DFT results

Zr6BSb2 [P-62m, no. 189] was studied in r2SCAN meta-GGA, where its mean Bader charge (Zr) equals 0.95 e, its mean Bader charge (B) equals -2.04 e and its mean Bader charge (Sb) equals -1.84 e.
CaNi3Al2 [P6/mmm, no. 191] was studied in r2SCAN meta-GGA, where its elastic constant (C11) equals 193 GPa, its elastic constant (C12) equals 56.1 GPa, its elastic constant (C13) equals 77.9 GPa, its elastic constant (C33) equals 243 GPa and its elastic constant (C44) equals 75.9 GPa.
La2Ni2Zn [Cmmm, no. 65] was studied in r2SCAN meta-GGA, where its mean Bader basin volume (La) equals 23.0 Å³, its mean Bader basin volume (Ni) equals 18.1 Å³ and its mean Bader basin volume (Zn) equals 24.8 Å³.
Within r2SCAN+rVV10, C17H16OS [P-1, no. 2] is found to have a mean Bader charge (C) of 0.02 e, a mean Bader charge (H) of 0.06 e, a mean Bader charge (O) of -1.21 e and a mean Bader charge (S) of -0.04 e.
Within r2SCAN meta-GGA, the 119Sn Mössbauer effect in Ca2YSn9 [P4/mmm, no. 123] is found to have a mean isomer shift against CaSnO3 or SnO2 of 2.54 mm/s.
Sc2CrRu5B2 [P4/mbm, no. 127] was studied in r2SCAN meta-GGA, where its electrons per atom (filled shells, B 2p) equals 2.4 and its band centre from the Fermi level (filled shells, B 2p) equals -4.00 eV.
Within r2SCAN meta-GGA, Sc2(SeO3)2(SeO4) [P21/c] is found to have a mean electron effective mass of 5.10 electron masses.
AgBi [P63/mmc] was studied in r2SCAN+rVV10, where its volume equals 25 Å³ per atom.